rev-vdW-DF2 gives Al4C2Ge [R3m] an a of 3.221 angstrom, a unit-cell edge length c of 34.21 angstrom, a mass density of 3.315 g/cm^3 and a mean distance to the closest neighbouring atom of 2.134 angstrom.

DFT-PBEsol predicts that MnFePtNi9 [P4mm] has an a of 3.535 angstrom, a unit-cell edge length c of 10.61 angstrom, a mass density of 10.45 g/cm^3, a mean distance to the closest neighbouring atom of 2.471 angstrom, a minimum distance from Fe to its nearest neighbors of 2.453 angstrom and a distance from Fe to its farthest first-shell neighbor of 2.500 angstrom.